Relaxed structures from a DFT study of the reaction GeH3SiH3(g) + H* → SiH3* + GeH4(g) (exchange with a surface group; the molecule's Si atom gives one of its own H atoms to the leaving group, and takes the surface's) at a surface Ge atom next to Si on H-covered Si(001)-2×1

They can include metastable forms, forms that only their symmetry keeps from distorting, and reference structures, such as a clean host or a free molecule. Many lattices were held, and may come from another functional. Learned potentials proposed many of the starting structures, and made any amorphous part.

A slab (2 Ge, 54 H and 112 Si atoms), relaxed in r2SCAN+rVV10 with the first 64 atoms held:
168
Lattice="15.3748 0 0 0 15.3748 0 0 0 27.5" pbc="T T F"
H 1.922 0.789 6
H 5.766 0.789 6
H 9.609 0.789 6
H 13.453 0.789 6
H 1.922 3.055 6
H 5.766 3.055 6
H 9.609 3.055 6
H 13.453 3.055 6
H 1.922 4.633 6
H 5.766 4.633 6
H 9.609 4.633 6
H 13.453 4.633 6
H 1.922 6.899 6
H 5.766 6.899 6
H 9.609 6.899 6
H 13.453 6.899 6
H 1.922 8.476 6
H 5.766 8.476 6
H 9.609 8.476 6
H 13.453 8.476 6
H 1.922 10.742 6
H 5.766 10.742 6
H 9.609 10.742 6
H 13.453 10.742 6
H 1.922 12.32 6
H 5.766 12.32 6
H 9.609 12.32 6
H 13.453 12.32 6
H 1.922 14.586 6
H 5.766 14.586 6
H 9.609 14.586 6
H 13.453 14.586 6
Si 1.922 1.922 6.968
Si 5.766 1.922 6.968
Si 9.609 1.922 6.968
Si 13.453 1.922 6.968
Si 1.922 5.766 6.968
Si 5.766 5.766 6.968
Si 9.609 5.766 6.968
Si 13.453 5.766 6.968
Si 1.922 9.609 6.968
Si 5.766 9.609 6.968
Si 9.609 9.609 6.968
Si 13.453 9.609 6.968
Si 1.922 13.453 6.968
Si 5.766 13.453 6.968
Si 9.609 13.453 6.968
Si 13.453 13.453 6.968
Si 0 1.922 8.327
Si 3.844 1.922 8.327
Si 7.687 1.922 8.327
Si 11.531 1.922 8.327
Si 0 5.766 8.327
Si 3.844 5.766 8.327
Si 7.687 5.766 8.327
Si 11.531 5.766 8.327
Si 0 9.609 8.327
Si 3.844 9.609 8.327
Si 7.687 9.609 8.327
Si 11.531 9.609 8.327
Si 0 13.453 8.327
Si 3.844 13.453 8.327
Si 7.687 13.453 8.327
Si 11.531 13.453 8.327
Si 3.876 0 9.682
Si 7.655 0 9.682
Si 11.564 0 9.682
Si 15.341 -0.001 9.681
Si 3.876 3.844 9.683
Si 7.655 3.844 9.684
Si 11.564 3.843 9.682
Si 15.343 3.844 9.682
Si 3.877 7.687 9.685
Si 7.655 7.687 9.684
Si 11.562 7.687 9.685
Si 15.342 7.687 9.684
Si 3.877 11.531 9.681
Si 7.656 11.531 9.683
Si 11.564 11.531 9.681
Si 15.341 11.532 9.68
Si 9.61 0 10.953
Si 1.922 3.845 10.956
Si 9.61 3.845 10.957
Si 1.922 7.685 10.957
Si 9.606 7.687 10.961
Si 1.921 11.532 10.951
Si 9.611 11.53 10.956
Si 1.92 15.373 10.952
Si 5.766 -0.001 11.121
Si 13.453 0 11.122
Si 5.765 3.844 11.124
Si 13.454 3.842 11.121
Si 5.767 7.686 11.126
Si 13.452 7.686 11.124
Si 5.766 11.532 11.122
Si 13.453 11.533 11.12
Si 1.918 1.919 12.263
Si 9.61 1.921 12.267
Si 1.923 5.765 12.276
Si 9.607 5.764 12.277
Si 1.918 9.611 12.264
Si 9.607 9.611 12.273
Si 1.922 13.452 12.268
Si 9.61 13.453 12.268
Si 5.766 1.92 12.52
Si 13.453 1.921 12.522
Si 5.763 5.764 12.53
Si 13.454 5.762 12.522
Si 5.764 9.611 12.523
Si 13.452 9.613 12.519
Si 5.765 13.453 12.523
Si 13.453 13.453 12.522
Si 3.732 1.916 13.75
Si 0.109 1.921 13.761
Si 7.797 1.915 13.758
Si 11.422 1.92 13.76
Si 7.793 5.741 13.768
Si 0.108 5.762 13.765
Si 3.735 5.766 13.775
Si 11.427 5.76 13.764
Si 0.107 9.611 13.758
Si 3.73 9.614 13.754
Si 7.793 9.632 13.762
Si 11.425 9.613 13.761
Si 0.109 13.452 13.76
Si 3.733 13.453 13.762
Si 7.797 13.457 13.76
Si 11.422 13.453 13.761
Si 0.718 -0.001 14.979
Si 3.125 0.001 14.977
Si 8.406 -0.001 14.979
Si 10.814 -0.001 14.979
Si 0.718 3.84 14.984
Si 3.124 3.831 14.972
Si 8.408 3.826 14.984
Si 10.815 3.839 14.982
Si 0.709 7.689 14.977
Si 3.114 7.698 14.972
Ge 8.412 7.688 15.016
Si 10.857 7.687 14.985
Si 0.717 11.531 14.979
Si 3.124 11.531 14.979
Si 8.405 11.543 14.984
Si 10.813 11.533 14.982
H 3.661 0.005 16.371
H 7.87 -0.001 16.373
H 11.348 -0.001 16.373
H 0.186 3.836 16.379
H 3.672 3.789 16.358
H 7.877 3.816 16.378
H 11.35 3.836 16.376
H 5.661 5.792 16.383
H 0.176 7.693 16.371
H 3.633 7.74 16.37
H 11.402 7.692 16.374
H 0.182 11.53 16.372
H 3.659 11.526 16.372
H 7.87 11.543 16.378
H 11.349 11.535 16.375
H 0.184 15.373 16.373
H 7.883 7.703 16.459
Si 5.602 6.149 17.826
H 2.366 5.789 17.915
H 5.728 7.62 17.971
H 6.748 5.503 18.516
Ge 3.563 5.438 18.798
H 3.546 3.929 19.032
H 3.367 6.125 20.149

A slab (2 Ge, 54 H and 112 Si atoms), relaxed in r2SCAN+rVV10 with the first 64 atoms held:
168
Lattice="15.3748 0 0 0 15.3748 0 0 0 27.5" pbc="T T F"
H 1.922 0.789 6
H 5.766 0.789 6
H 9.609 0.789 6
H 13.453 0.789 6
H 1.922 3.055 6
H 5.766 3.055 6
H 9.609 3.055 6
H 13.453 3.055 6
H 1.922 4.633 6
H 5.766 4.633 6
H 9.609 4.633 6
H 13.453 4.633 6
H 1.922 6.899 6
H 5.766 6.899 6
H 9.609 6.899 6
H 13.453 6.899 6
H 1.922 8.476 6
H 5.766 8.476 6
H 9.609 8.476 6
H 13.453 8.476 6
H 1.922 10.742 6
H 5.766 10.742 6
H 9.609 10.742 6
H 13.453 10.742 6
H 1.922 12.32 6
H 5.766 12.32 6
H 9.609 12.32 6
H 13.453 12.32 6
H 1.922 14.586 6
H 5.766 14.586 6
H 9.609 14.586 6
H 13.453 14.586 6
Si 1.922 1.922 6.968
Si 5.766 1.922 6.968
Si 9.609 1.922 6.968
Si 13.453 1.922 6.968
Si 1.922 5.766 6.968
Si 5.766 5.766 6.968
Si 9.609 5.766 6.968
Si 13.453 5.766 6.968
Si 1.922 9.609 6.968
Si 5.766 9.609 6.968
Si 9.609 9.609 6.968
Si 13.453 9.609 6.968
Si 1.922 13.453 6.968
Si 5.766 13.453 6.968
Si 9.609 13.453 6.968
Si 13.453 13.453 6.968
Si 0 1.922 8.327
Si 3.844 1.922 8.327
Si 7.687 1.922 8.327
Si 11.531 1.922 8.327
Si 0 5.766 8.327
Si 3.844 5.766 8.327
Si 7.687 5.766 8.327
Si 11.531 5.766 8.327
Si 0 9.609 8.327
Si 3.844 9.609 8.327
Si 7.687 9.609 8.327
Si 11.531 9.609 8.327
Si 0 13.453 8.327
Si 3.844 13.453 8.327
Si 7.687 13.453 8.327
Si 11.531 13.453 8.327
Si 3.877 0 9.681
Si 7.655 0 9.682
Si 11.563 0 9.681
Si 15.341 0 9.681
Si 3.876 3.844 9.683
Si 7.655 3.844 9.684
Si 11.567 3.842 9.68
Si 15.344 3.845 9.684
Si 3.875 7.687 9.684
Si 7.653 7.687 9.683
Si 11.562 7.688 9.684
Si 15.342 7.687 9.684
Si 3.877 11.532 9.681
Si 7.656 11.531 9.683
Si 11.564 11.532 9.681
Si 15.342 11.531 9.682
Si 1.922 -0.001 10.952
Si 9.61 0 10.954
Si 1.923 3.847 10.959
Si 9.614 3.842 10.951
Si 1.921 7.685 10.959
Si 9.607 7.688 10.955
Si 1.922 11.532 10.952
Si 9.611 11.53 10.955
Si 5.765 0 11.121
Si 13.452 -0.001 11.121
Si 5.764 3.844 11.124
Si 13.453 3.844 11.123
Si 5.764 7.686 11.126
Si 13.452 7.686 11.124
Si 5.765 11.531 11.122
Si 13.452 11.532 11.121
Si 1.922 1.92 12.264
Si 9.609 1.922 12.268
Si 1.922 5.766 12.282
Si 9.613 5.762 12.262
Si 1.921 9.611 12.265
Si 9.606 9.609 12.271
Si 1.921 13.453 12.267
Si 9.61 13.453 12.267
Si 5.765 1.921 12.522
Si 13.451 1.921 12.521
Si 5.76 5.764 12.528
Si 13.453 5.765 12.526
Si 5.762 9.61 12.523
Si 13.45 9.611 12.521
Si 5.765 13.453 12.523
Si 13.452 13.453 12.522
Si 7.802 5.748 13.742
Si 0.109 1.919 13.754
Si 3.732 1.92 13.756
Si 7.796 1.918 13.76
Si 11.421 1.921 13.761
Si 0.107 5.765 13.773
Si 3.733 5.768 13.781
Si 11.42 5.764 13.762
Si 0.107 9.613 13.754
Si 3.73 9.612 13.76
Si 7.793 9.625 13.757
Si 11.419 9.611 13.763
Si 0.109 13.453 13.76
Si 3.733 13.454 13.761
Si 7.797 13.457 13.759
Si 11.421 13.454 13.761
Si 0.717 0.001 14.977
Si 3.124 0.001 14.978
Si 8.406 0 14.979
Si 10.813 0 14.98
Si 0.713 3.834 14.982
Si 3.123 3.834 14.983
Si 8.403 3.838 14.975
Si 10.811 3.842 14.98
Si 0.709 7.697 14.982
Si 3.119 7.698 14.989
Ge 8.386 7.682 15.036
Si 10.835 7.687 14.986
Si 0.715 11.531 14.977
Si 3.122 11.533 14.979
Si 8.403 11.54 14.98
Si 10.811 11.533 14.981
H 0.182 0.003 16.371
H 3.659 0.001 16.371
H 7.87 0 16.373
H 11.347 0.001 16.374
H 0.165 3.809 16.369
H 3.667 3.809 16.373
H 7.864 3.848 16.368
H 11.345 3.842 16.374
H 0.16 7.718 16.369
H 3.654 7.723 16.381
H 11.385 7.684 16.373
H 0.18 11.528 16.371
H 3.653 11.535 16.374
H 7.867 11.544 16.373
H 11.345 11.534 16.375
H 6.207 6.662 17.104
Si 7.377 7.574 17.187
H 1.775 5.798 17.264
H 6.913 8.921 17.608
H 8.331 7.047 18.195
Ge 2.262 5.48 18.672
H 3.723 5.889 18.798
H 2.12 3.985 18.922
H 1.418 6.254 19.677

A slab (2 Ge, 54 H and 112 Si atoms), relaxed in r2SCAN+rVV10 with the first 64 atoms held:
168
Lattice="15.3748 0 0 0 15.3748 0 0 0 27.5" pbc="T T F"
H 1.922 0.789 6
H 5.766 0.789 6
H 9.609 0.789 6
H 13.453 0.789 6
H 1.922 3.055 6
H 5.766 3.055 6
H 9.609 3.055 6
H 13.453 3.055 6
H 1.922 4.633 6
H 5.766 4.633 6
H 9.609 4.633 6
H 13.453 4.633 6
H 1.922 6.899 6
H 5.766 6.899 6
H 9.609 6.899 6
H 13.453 6.899 6
H 1.922 8.476 6
H 5.766 8.476 6
H 9.609 8.476 6
H 13.453 8.476 6
H 1.922 10.742 6
H 5.766 10.742 6
H 9.609 10.742 6
H 13.453 10.742 6
H 1.922 12.32 6
H 5.766 12.32 6
H 9.609 12.32 6
H 13.453 12.32 6
H 1.922 14.586 6
H 5.766 14.586 6
H 9.609 14.586 6
H 13.453 14.586 6
Si 1.922 1.922 6.968
Si 5.766 1.922 6.968
Si 9.609 1.922 6.968
Si 13.453 1.922 6.968
Si 1.922 5.766 6.968
Si 5.766 5.766 6.968
Si 9.609 5.766 6.968
Si 13.453 5.766 6.968
Si 1.922 9.609 6.968
Si 5.766 9.609 6.968
Si 9.609 9.609 6.968
Si 13.453 9.609 6.968
Si 1.922 13.453 6.968
Si 5.766 13.453 6.968
Si 9.609 13.453 6.968
Si 13.453 13.453 6.968
Si 0 1.922 8.327
Si 3.844 1.922 8.327
Si 7.687 1.922 8.327
Si 11.531 1.922 8.327
Si 0 5.766 8.327
Si 3.844 5.766 8.327
Si 7.687 5.766 8.327
Si 11.531 5.766 8.327
Si 0 9.609 8.327
Si 3.844 9.609 8.327
Si 7.687 9.609 8.327
Si 11.531 9.609 8.327
Si 0 13.453 8.327
Si 3.844 13.453 8.327
Si 7.687 13.453 8.327
Si 11.531 13.453 8.327
Si 3.878 0 9.683
Si 7.653 0 9.684
Si 11.563 -0.001 9.68
Si 15.343 -0.001 9.68
Si 3.877 3.843 9.683
Si 7.655 3.844 9.685
Si 11.562 3.843 9.682
Si 15.344 3.843 9.682
Si 3.879 7.687 9.684
Si 7.653 7.687 9.684
Si 11.561 7.688 9.682
Si 15.342 7.688 9.68
Si 3.877 11.531 9.682
Si 7.656 11.531 9.684
Si 11.564 11.531 9.681
Si 15.343 11.531 9.682
Si 1.923 -0.001 10.954
Si 9.609 0 10.953
Si 1.923 3.844 10.956
Si 9.61 3.844 10.959
Si 1.922 7.688 10.953
Si 9.606 7.688 10.957
Si 1.923 11.531 10.954
Si 9.611 11.531 10.955
Si 5.765 0.003 11.128
Si 5.765 3.842 11.126
Si 13.453 3.843 11.118
Si 5.767 7.684 11.13
Si 13.452 7.692 11.116
Si 5.765 11.532 11.123
Si 13.454 11.532 11.12
Si 13.453 15.37 11.115
Si 1.923 1.92 12.268
Si 9.608 1.92 12.27
Si 1.921 5.767 12.268
Si 9.607 5.767 12.273
Si 1.921 9.609 12.268
Si 9.608 9.61 12.271
Si 1.922 13.453 12.268
Si 9.61 13.453 12.267
Si 5.765 1.924 12.534
Si 13.453 1.915 12.51
Si 5.763 5.759 12.533
Si 13.452 5.77 12.51
Si 5.763 9.611 12.526
Si 13.453 9.612 12.52
Si 5.765 13.454 12.526
Si 13.453 13.452 12.52
Si 0.102 1.914 13.75
Si 3.73 1.92 13.772
Si 7.8 1.915 13.772
Si 11.429 1.915 13.751
Si 7.796 5.745 13.768
Si 0.101 5.772 13.751
Si 3.728 5.766 13.77
Si 11.431 5.77 13.754
Si 0.108 9.61 13.76
Si 3.731 9.609 13.763
Si 7.795 9.631 13.76
Si 11.424 9.613 13.761
Si 0.109 13.452 13.759
Si 3.733 13.453 13.763
Si 7.799 13.458 13.761
Si 11.423 13.452 13.759
Si 0.712 -0.001 14.977
Si 10.82 -0.001 14.978
Si 0.684 3.843 14.961
Si 3.082 3.844 14.967
Si 8.445 3.833 14.969
Si 10.843 3.841 14.964
Si 0.713 7.687 14.978
Si 3.12 7.689 14.985
Ge 8.406 7.69 15.022
Si 10.852 7.689 14.986
Si 0.717 11.531 14.979
Si 3.124 11.531 14.98
Si 8.406 11.543 14.982
Si 10.814 11.534 14.981
Si 3.119 15.371 14.985
Si 8.413 15.371 14.985
H 5.761 5.495 16.293
H 0.174 0.001 16.37
H 11.358 0.002 16.37
H 5.76 2.057 16.36
H 0.156 3.842 16.357
H 3.551 3.846 16.384
H 7.974 3.839 16.386
H 11.371 3.84 16.361
H 0.174 7.685 16.37
H 3.65 7.695 16.38
H 11.4 7.688 16.374
H 0.181 11.531 16.372
H 3.657 11.531 16.374
H 7.87 11.54 16.375
H 11.35 11.534 16.374
H 3.645 15.365 16.381
H 7.885 15.362 16.381
H 7.859 7.696 16.458
Si 5.752 5.02 17.701
Ge 5.764 2.646 17.774
H 4.536 5.55 18.367
H 6.952 5.563 18.386
H 4.531 2.109 18.501
H 7.009 2.12 18.488

A slab (2 Ge, 54 H and 112 Si atoms), relaxed in r2SCAN+rVV10 with the first 64 atoms held:
168
Lattice="15.3748 0 0 0 15.3748 0 0 0 27.5" pbc="T T F"
H 1.922 0.789 6
H 5.766 0.789 6
H 9.609 0.789 6
H 13.453 0.789 6
H 1.922 3.055 6
H 5.766 3.055 6
H 9.609 3.055 6
H 13.453 3.055 6
H 1.922 4.633 6
H 5.766 4.633 6
H 9.609 4.633 6
H 13.453 4.633 6
H 1.922 6.899 6
H 5.766 6.899 6
H 9.609 6.899 6
H 13.453 6.899 6
H 1.922 8.476 6
H 5.766 8.476 6
H 9.609 8.476 6
H 13.453 8.476 6
H 1.922 10.742 6
H 5.766 10.742 6
H 9.609 10.742 6
H 13.453 10.742 6
H 1.922 12.32 6
H 5.766 12.32 6
H 9.609 12.32 6
H 13.453 12.32 6
H 1.922 14.586 6
H 5.766 14.586 6
H 9.609 14.586 6
H 13.453 14.586 6
Si 1.922 1.922 6.968
Si 5.766 1.922 6.968
Si 9.609 1.922 6.968
Si 13.453 1.922 6.968
Si 1.922 5.766 6.968
Si 5.766 5.766 6.968
Si 9.609 5.766 6.968
Si 13.453 5.766 6.968
Si 1.922 9.609 6.968
Si 5.766 9.609 6.968
Si 9.609 9.609 6.968
Si 13.453 9.609 6.968
Si 1.922 13.453 6.968
Si 5.766 13.453 6.968
Si 9.609 13.453 6.968
Si 13.453 13.453 6.968
Si 0 1.922 8.327
Si 3.844 1.922 8.327
Si 7.687 1.922 8.327
Si 11.531 1.922 8.327
Si 0 5.766 8.327
Si 3.844 5.766 8.327
Si 7.687 5.766 8.327
Si 11.531 5.766 8.327
Si 0 9.609 8.327
Si 3.844 9.609 8.327
Si 7.687 9.609 8.327
Si 11.531 9.609 8.327
Si 0 13.453 8.327
Si 3.844 13.453 8.327
Si 7.687 13.453 8.327
Si 11.531 13.453 8.327
Si 3.876 0 9.681
Si 7.653 -0.001 9.68
Si 11.565 0 9.681
Si 15.342 0 9.682
Si 3.876 3.844 9.683
Si 7.657 3.845 9.684
Si 11.564 3.844 9.684
Si 15.343 3.844 9.683
Si 3.876 7.687 9.684
Si 7.656 7.686 9.684
Si 11.562 7.687 9.686
Si 15.341 7.687 9.684
Si 3.876 11.532 9.681
Si 7.654 11.532 9.681
Si 11.565 11.531 9.681
Si 15.343 11.532 9.681
Si 9.608 15.372 10.949
Si 1.922 0 10.954
Si 1.922 3.845 10.957
Si 9.611 3.847 10.958
Si 1.921 7.686 10.956
Si 9.608 7.683 10.962
Si 1.922 11.531 10.954
Si 9.609 11.532 10.951
Si 5.764 -0.001 11.12
Si 13.454 -0.001 11.121
Si 5.765 3.843 11.121
Si 13.454 3.845 11.124
Si 5.767 7.687 11.124
Si 13.452 7.685 11.127
Si 5.764 11.533 11.12
Si 13.455 11.532 11.12
Si 1.921 1.922 12.268
Si 9.605 1.918 12.26
Si 1.919 5.766 12.274
Si 9.613 5.764 12.286
Si 1.921 9.609 12.268
Si 9.603 9.612 12.265
Si 1.922 13.453 12.268
Si 9.61 13.453 12.266
Si 5.764 1.92 12.52
Si 13.455 1.921 12.521
Si 5.765 5.764 12.524
Si 13.454 5.763 12.532
Si 5.762 9.613 12.521
Si 13.455 9.612 12.52
Si 5.765 13.453 12.522
Si 13.453 13.453 12.522
Si 11.419 1.915 13.746
Si 11.421 9.618 13.749
Si 0.11 1.922 13.763
Si 3.735 1.921 13.759
Si 7.795 1.914 13.755
Si 7.792 5.743 13.766
Si 0.109 5.765 13.773
Si 3.735 5.766 13.762
Si 11.429 5.761 13.786
Si 0.11 9.61 13.762
Si 3.733 9.61 13.76
Si 7.791 9.633 13.756
Si 0.11 13.453 13.761
Si 3.734 13.453 13.761
Si 7.797 13.458 13.758
Si 11.421 13.453 13.76
Si 0.719 0 14.98
Si 3.126 0 14.979
Si 8.406 0 14.977
Si 10.813 0 14.976
Si 0.725 3.841 14.983
Si 3.131 3.842 14.978
Si 8.399 3.826 14.982
Si 10.804 3.823 14.975
Si 0.721 7.691 14.984
Si 3.128 7.689 14.979
Ge 8.398 7.692 15.02
Si 10.842 7.703 14.979
Si 0.718 11.532 14.979
Si 3.126 11.531 14.979
Si 8.404 11.543 14.98
Si 10.812 11.532 14.978
H 0.185 -0.001 16.374
H 3.661 0 16.372
H 7.871 0 16.37
H 11.35 0.008 16.368
H 0.205 3.831 16.382
H 3.666 3.841 16.372
H 7.866 3.819 16.376
H 11.332 3.761 16.369
H 0.196 7.7 16.38
H 3.664 7.691 16.372
H 11.392 7.758 16.364
H 0.184 11.532 16.373
H 3.661 11.532 16.373
H 7.868 11.539 16.373
H 11.349 11.527 16.371
H 13.346 5.794 16.46
H 7.852 7.7 16.457
H 9.942 5.711 17.636
Ge 13.141 5.506 17.949
H 13.429 4.024 18.18
Si 10.949 6.05 18.673
H 14.18 6.315 18.726
H 10.847 7.497 18.981
H 10.644 5.276 19.903

A slab (2 Ge, 54 H and 112 Si atoms), relaxed in r2SCAN+rVV10 with the first 64 atoms held:
168
Lattice="15.3748 0 0 0 15.3748 0 0 0 27.5" pbc="T T F"
H 1.922 0.789 6
H 5.766 0.789 6
H 9.609 0.789 6
H 13.453 0.789 6
H 1.922 3.055 6
H 5.766 3.055 6
H 9.609 3.055 6
H 13.453 3.055 6
H 1.922 4.633 6
H 5.766 4.633 6
H 9.609 4.633 6
H 13.453 4.633 6
H 1.922 6.899 6
H 5.766 6.899 6
H 9.609 6.899 6
H 13.453 6.899 6
H 1.922 8.476 6
H 5.766 8.476 6
H 9.609 8.476 6
H 13.453 8.476 6
H 1.922 10.742 6
H 5.766 10.742 6
H 9.609 10.742 6
H 13.453 10.742 6
H 1.922 12.32 6
H 5.766 12.32 6
H 9.609 12.32 6
H 13.453 12.32 6
H 1.922 14.586 6
H 5.766 14.586 6
H 9.609 14.586 6
H 13.453 14.586 6
Si 1.922 1.922 6.968
Si 5.766 1.922 6.968
Si 9.609 1.922 6.968
Si 13.453 1.922 6.968
Si 1.922 5.766 6.968
Si 5.766 5.766 6.968
Si 9.609 5.766 6.968
Si 13.453 5.766 6.968
Si 1.922 9.609 6.968
Si 5.766 9.609 6.968
Si 9.609 9.609 6.968
Si 13.453 9.609 6.968
Si 1.922 13.453 6.968
Si 5.766 13.453 6.968
Si 9.609 13.453 6.968
Si 13.453 13.453 6.968
Si 0 1.922 8.327
Si 3.844 1.922 8.327
Si 7.687 1.922 8.327
Si 11.531 1.922 8.327
Si 0 5.766 8.327
Si 3.844 5.766 8.327
Si 7.687 5.766 8.327
Si 11.531 5.766 8.327
Si 0 9.609 8.327
Si 3.844 9.609 8.327
Si 7.687 9.609 8.327
Si 11.531 9.609 8.327
Si 0 13.453 8.327
Si 3.844 13.453 8.327
Si 7.687 13.453 8.327
Si 11.531 13.453 8.327
Si 3.877 0 9.682
Si 7.654 0 9.682
Si 11.565 0 9.681
Si 15.342 0 9.682
Si 3.876 3.843 9.682
Si 7.656 3.844 9.683
Si 11.564 3.843 9.682
Si 15.343 3.843 9.682
Si 3.877 7.687 9.684
Si 7.654 7.687 9.683
Si 11.563 7.687 9.684
Si 15.341 7.687 9.683
Si 3.877 11.531 9.682
Si 7.656 11.531 9.684
Si 11.564 11.531 9.682
Si 15.343 11.531 9.682
Si 1.922 0 10.954
Si 9.609 0.001 10.951
Si 1.922 3.844 10.954
Si 9.611 3.844 10.956
Si 1.922 7.687 10.955
Si 9.607 7.687 10.957
Si 1.923 11.531 10.954
Si 9.611 11.531 10.957
Si 5.765 0 11.122
Si 13.454 0 11.121
Si 5.765 3.842 11.122
Si 13.454 3.843 11.121
Si 5.767 7.687 11.125
Si 13.452 7.687 11.123
Si 5.766 11.532 11.123
Si 13.454 11.532 11.121
Si 1.922 1.922 12.268
Si 9.609 1.921 12.268
Si 1.921 5.765 12.269
Si 9.608 5.765 12.272
Si 1.922 9.609 12.268
Si 9.609 9.608 12.272
Si 1.922 13.453 12.268
Si 9.609 13.456 12.266
Si 5.766 1.921 12.523
Si 13.453 1.922 12.523
Si 5.764 5.763 12.523
Si 13.453 5.764 12.523
Si 5.764 9.611 12.525
Si 13.453 9.611 12.522
Si 5.766 13.454 12.524
Si 13.454 13.454 12.522
Si 0.11 1.921 13.761
Si 3.734 1.921 13.761
Si 7.798 1.915 13.761
Si 11.421 1.921 13.761
Si 7.794 5.743 13.759
Si 0.109 5.765 13.762
Si 3.733 5.765 13.762
Si 11.423 5.763 13.763
Si 0.11 9.609 13.761
Si 3.733 9.609 13.763
Si 7.795 9.63 13.761
Si 11.424 9.609 13.763
Si 0.11 13.453 13.761
Si 3.734 13.453 13.761
Si 7.798 13.46 13.761
Si 11.422 13.458 13.757
Si 0.718 -0.001 14.979
Si 3.126 0 14.979
Si 8.407 0 14.985
Si 10.815 0.001 14.983
Si 0.719 3.843 14.979
Si 3.126 3.843 14.98
Si 8.404 3.831 14.981
Si 10.812 3.841 14.981
Si 0.718 7.687 14.979
Si 3.126 7.687 14.98
Ge 8.402 7.686 15.021
Si 10.849 7.686 14.991
Si 0.718 11.531 14.979
Si 3.125 11.531 14.98
Si 8.406 11.544 14.979
Si 10.816 11.536 14.972
H 0.183 -0.001 16.373
H 3.66 0 16.373
H 7.866 0.001 16.376
H 11.358 0.005 16.373
H 0.184 3.843 16.373
H 3.661 3.843 16.373
H 7.869 3.833 16.374
H 11.347 3.839 16.374
H 0.182 7.686 16.373
H 3.66 7.686 16.374
H 11.4 7.68 16.378
H 0.183 11.531 16.373
H 3.66 11.533 16.374
H 7.852 11.541 16.365
H 11.38 11.544 16.354
H 7.843 7.681 16.454
H 9.612 9.653 17.551
H 9.773 13.379 17.707
H 11.618 10.272 18.744
Si 10.136 10.315 18.773
Ge 9.369 12.547 18.924
H 7.846 12.587 19.036
H 9.659 9.56 19.959
H 9.951 13.218 20.169
